First-principles data

[LDA] rock salt titanium nitride in Fm3̄m, at a pressure of 12 GPa: total density of states (TDOS) at E_F = 0.377 states/eV per atom, mean Fermi speed = 7.786 10⁵ m/s
[PBEsol] Bi₂RuFeO₆ in R3, ε_biax = +2% in the (0001) plane: total density of states (TDOS) at E_F = 0.569 states/eV per atom, maximum site-projected spin moment = 3.610 Bohr magnetons, strain energy = 7.195 meV atom⁻¹, average in-plane stress (tensile positive) = 4.962 GPa
[PBE] bcc tin in Im3̄m, at a pressure of 0.5 GPa: total density of states (TDOS) at E_F = 0.602 states/eV per atom, mean Fermi speed = 14.60 10⁵ m/s, elastic stiffness constant C11 = 39.02 GPa, elastic stiffness constant C12 = 54.73 GPa, elastic stiffness constant C44 = 17.66 GPa
[LDA+SOC] ReWS2Se2 in P-6m2: total density of states (TDOS) at E_F = 0.425 states/eV per atom
[LDA] AlW3 in Fm-3m: total density of states (TDOS) at E_F = 0.845 states/eV per atom
[PBE] MoVSi₂ in Cmmm, cell parameters taken from TiVSi₂: total density of states (TDOS) at E_F = 0.830 states/eV per atom, mean Fermi speed = 4.653 10⁵ m/s
[revTPSS] Pb2TaTiO6 in Fm-3m: total density of states (TDOS) at E_F = 0.272 states/eV per atom
[RPBE] ZrTiN2 in P4/mmm: total density of states (TDOS) at E_F = 0.439 states/eV per atom, mean Fermi speed = 7.097 10⁵ m/s
[PBEsol] vanadium disulfide (VS₂) in P3̄m1: total density of states (TDOS) at E_F = 0.674 states/eV per atom, mean Fermi speed = 3.619 10⁵ m/s
[PBE+D3(BJ)] CdIn2GeO4 in P-3m1: total density of states (TDOS) at E_F = 0.288 states/eV per atom
[r2SCAN] WMn in Pm3̄m (remark: doubtful): total density of states (TDOS) at E_F = 1.057 states/eV per atom, mean Fermi speed = 3.979 10⁵ m/s
[LDA] CoNi₃Al₄ in R3: total density of states (TDOS) at E_F = 0.680 states/eV per atom
[PBE] NbSiC2 in P63mc: total density of states (TDOS) at E_F = 0.448 states/eV per atom, isotropic shear modulus μ (Hill approximation) = 93.72 GPa, Hill Young's modulus E_H = 241.4 GPa, elastic stiffness constant C11 = 359.0 GPa, elastic stiffness constant C12 = 108.6 GPa, elastic stiffness constant C13 = 112.2 GPa
[r2SCAN+rVV10] Fe₂CoNi in P4/mmm, uniaxially strained by -2.25% along [100]: total density of states (TDOS) at E_F = 0.855 states/eV per atom, mean Fermi speed = 3.807 10⁵ m/s, degree of spin polarisation around E_F = -71.04 %, maximum site-projected spin moment = 2.806 Bohr magnetons
[LDA (VWN)] PdPbBi in I4mm, ε_biax = +1% in the (001) plane: total density of states (TDOS) at E_F = 0.431 states/eV per atom, mean Fermi speed = 8.512 10⁵ m/s
[r2SCAN+SOC] cobalt(II) telluride (CoTe) in P6₃/mmc, ε_biax = +0.75% in the (0001) plane: total density of states (TDOS) at E_F = 0.693 states/eV per atom, strain energy = 1.376 meV atom⁻¹, average in-plane stress (tensile positive) = 1.649 GPa
[PBE] Ti₄Al₂CN in P3̄m1, at a pressure of 10 GPa: total density of states (TDOS) at E_F = 0.461 states/eV per atom
[PBEsol] Fe₂CoPt in Pmmm: total density of states (TDOS) at E_F = 1.032 states/eV per atom, mean Fermi speed = 3.089 10⁵ m/s, degree of spin polarisation around E_F = -54.59 %, maximum site-projected spin moment = 2.634 Bohr magnetons
[PBEsol] Cs₂AuSbBr₆ in P4/mmm, cell parameters taken from Cs₂AuSbI₆ (remark: doubtful): total density of states (TDOS) at E_F = 0.225 states/eV per atom
[r2SCAN] Mn₃Pt in P6₃/mmc, uniaxially strained by +3% along [11̄00]: total density of states (TDOS) at E_F = 0.452 states/eV per atom
[r2SCAN] Heusler MgNi₂In in Fm3̄m, ε_biax = -0.75% in the (001) plane: total density of states (TDOS) at E_F = 0.591 states/eV per atom, mean Fermi speed = 5.951 10⁵ m/s
[PBEsol] B2 NiMn, at a pressure of 8 GPa: total density of states (TDOS) at E_F = 0.796 states/eV per atom, mean Fermi speed = 3.517 10⁵ m/s, degree of spin polarisation around E_F = -69.15 %, maximum site-projected spin moment = 3.368 Bohr magnetons
[PBE] IrMoO4 in Cmmm, at 10 GPa (remark: not the ground state): total density of states (TDOS) at E_F = 0.356 states/eV per atom, degree of spin polarisation around E_F = 23.21 %, maximum site-projected spin moment = 0.565 Bohr magnetons
[PBE+D3(BJ)] NbPtS₂Se₂ in P2/m: total density of states (TDOS) at E_F = 0.727 states/eV per atom